DFT results

Ge-terminated Si(001)-(2×1), clean apart from the reaction site, with Ge as the top atomic layer, reaction PH* → P* + H* (decomposition of an adsorbed fragment; the group's H moves to a surface Ge atom that is bonded to its site) bridging neighbouring atoms of two dimers in one row (Ge and Ge), slab model with a 2.36 nm² lateral cell | HSE06-D3(BJ)//r2SCAN+rVV10 (remark: r2SCAN+rVV10 missed its lab check on barriers; other bonds change too; the path was followed in a higher electronic state; the surface rearranged as it relaxed) | energy barrier measured from the start of the path: 1.44 eV | E$_a$,rev: 0.76 eV
adlayer of atomic Si on Si-terminated IrSi(011) (axes b < a < c), slab area 1.57 × 10⁻¹⁴ cm² per cell | rev-vdW-DF2 (remark: not checked against measurements) | ΔE$_f$ per adsorbate at 0.6 nm^-2 vs. SiH$_4$(g) and H$_2$(g), mean: -0.73 eV | ΔE$_f$ per adsorbate at 2.5 nm^-2 vs. SiH$_4$(g) and H$_2$(g), mean: -0.68 eV | ΔE$_f$ per adsorbate at 7.6 nm^-2 vs. SiH$_4$(g) and H$_2$(g), mean: -0.56 eV | ΔE$_f$ per adsorbate at 10.2 nm^-2 vs. SiH$_4$(g) and H$_2$(g), mean: -0.47 eV | ΔE$_f$ per adsorbate at 12.7 nm^-2 vs. SiH$_4$(g) and H$_2$(g), mean: -0.40 eV | ΔE$_f$ per adsorbate at 16.5 nm^-2 vs. SiH$_4$(g) and H$_2$(g), mean: -0.31 eV
hydroxylated monoclinic ZrO2(-111), with 4.5 bridging OH per nm², etch step *Zr + *OH + HI(g) → *Zr-I + H2O(g) (HI turning OH into H2O), 1.33 nm² cell | r2SCAN+rVV10 | zero-point correction to the adsorption energy before reaction: 0.04 eV | zero-point contribution to the reaction energy with reactants and products both at infinite separation: 0.06 eV
amorphous In-Zn oxide (In:Zn = 1:1), In atom (bonded to 6 O; 3.83 Å from the defect) at interstitial H (charge -1; as H on metal; nearest metals Zn at 1.6 Å, In at 1.9 Å, Zn at 2.4 Å, Zn at 2.7 Å and In at 2.8 Å) | LAK on r2SCAN geometries (remark: such values missed their lab check, which had only other elements; a learned potential made the glass; usually not the lowest form at this charge) | ¹¹⁵In nuclear quadrupole coupling constant (C_Q): -239 MHz
amorphous In-Ga-Zn oxide (In:Ga:Zn = 1:2:1), Ga atom (with a share of the trapped electrons; neighbours O at 1.86, 1.87 and 1.91 Å; nearest metal Zn at 2.70 Å; 1.61 Å from the defect) at an O vacancy (charge 0; the missing O was bonded to 2 Ga and 1 Zn; nearest metals Zn at 1.6 Å, Ga at 1.6 Å, Ga at 1.6 Å, Ga at 3.1 Å and Ga at 3.3 Å) | HSE06 ΔSCF on r2SCAN geometries (remark: not checked against measurements; a learned potential made the glass) | Ga 2p chemical shift in binding energy, referenced to the average of all Ga sites in the defect-free film: 0.08 eV
reaction 2 MoOCl4(g) + 7 SiH2I2(g) → MoSi2(s) + MoO2Cl2(g) + 3/2 SiCl4(g) + 7/2 SiI4(g) + 7 H2(g) | RPBE//rev-vdW-DF2 (remark: this method missed its lab check, putting depositions too far uphill) | reaction energy (electronic): -4.45 eV | reaction free energy ΔG(T = 200 °C, p$_i$ = 1 bar for each gas): -5.96 eV | reaction free energy ΔG(T = 300 °C, p$_i$ = 1 bar for each gas): -6.23 eV | reaction free energy ΔG(T = 400 °C, p$_i$ = 1 bar for each gas): -6.51 eV
surface reaction CCHCCO_ads → CCHC_ads + CO_ads over Ru(10$\bar{1}$1) | rev-vdW-DF2 (remark: this method missed its lab check) | reaction barrier measured from the adsorbed reactant: 0.39 eV
α-quartz SiO2 (space group P3221), interstitial Ir, charge -1 | r2SCAN meta-GGA | average partial charge from Bader analysis of 2 oxygen atoms 3.1 Å away from the defect center: -1.62 e | average partial charge from Bader analysis of 2 silicon atoms 3.1 Å away from the defect center: 3.23 e | Bader charge of one O atom 3.2 Å from the defect center: -1.62 e | average partial charge from Bader analysis of 3 oxygen atoms 3.3 Å away from the defect center: -1.61 e | average partial charge from Bader analysis of 2 oxygen atoms 3.7 Å away from the defect center: -1.61 e